Computed values

| compound | space group | functional | remark | result |
|---|---|---|---|---|
| Mg2HfTiO6 | R3 | MS0 | doubtful | hole mass (harmonic mean over directions) 2.685 m_e |
| ordered MgS₀.₆Se₀.₄ | I4̄m2 | r²SCAN | doubtful | hole mass (harmonic mean over directions) 1.202 m_e |
| BaOSeZn | P6₃mc | SCAN+rVV10 | - | hole mass (harmonic mean over directions) 0.446 m_e |
| RbSc2F7 | Cmmm | r²SCAN+D3(BJ)-ATM | doubtful | hole mass (harmonic mean over directions) 4.545 m_e |
| ordered K₀.₂₅Rb₀.₇₅IBr₀.₅Cl₀.₅ | P1 | MGGAC | doubtful | hole mass (harmonic mean over directions) 2.420 m_e |
| CsH₂I | Pmmn | r²SCAN+D3(BJ) | doubtful | hole mass (harmonic mean over directions) 1.735 m_e |
| ordered Cd₀.₆Mg₀.₄Se₀.₂Te₀.₈ | R3m | LDA | - | hole mass (harmonic mean over directions) 0.239 m_e |
| Hg₃Mg₂Se₃SnTe₃ | Cm | PBEsol | doubtful: two programs disagree under PBEsol | hole mass (harmonic mean over directions) 0.799 m_e |
| GaSbSe₄ | P4̄2c | LDA | doubtful: it relaxed to a cell whose proportions differ from the given one's by over 8% | hole mass (harmonic mean over directions) 0.452 m_e |
| Li₂CaSe₂ (lithium calcium selenide) | P3̄m1 | r²SCAN | - | hole mass (harmonic mean over directions) 0.545 m_e |
| ordered In₀.₂₅Ga₀.₇₅Sb₀.₂₅As₀.₇₅ | Pm | r²SCAN | doubtful: the gap is so narrow that the bands may be inverted | hole mass (harmonic mean over directions) 0.069 m_e |
| Zr-Pt-Ga-Bi compound Zr₂Pt₂GaBi | I4̄2d | PBEsol | - | hole mass (harmonic mean over directions) 0.506 m_e; shear modulus (Hill average) 57.67 GPa; Young's modulus (Hill average) 151.9 GPa; elastic constant C11 201.7 GPa; elastic constant C12 107.6 GPa |